DFT results

hybrid DFT (HSE06) gives aluminum monotelluride (AlTe) [P-3m1] a theoretical minimum direct band gap of 2.19 eV and a theoretical E_g (with SOC) of 1.44 eV.
DFT (r2SCAN) gives actinium(III) sulfide (Ac2S3) [R-3c] a volume per atom of 32.9 Å^3/atom.
hybrid DFT (HSE06) gives YLu3O6 [R3] (temperature: 300) a HSE06 lattice thermal conductivity κ_lat in the c direction at 300 K from the phonon Boltzmann equation of 10.58 W/m-K.
DFT (r2SCAN) predicts that Ni2Pd3 [P-1] has a ΔH_f of 0.03 eV/atom.